Cu2GaAlSe4 (I-4, #82)
functional: PBEsol
volume: 21.4 Å³ per atom

Pb4SnS3Se2 (Imm2), -3% biaxial strain in the (100) plane
functional: r2SCAN+SOC
calculated band gap: 0.00 eV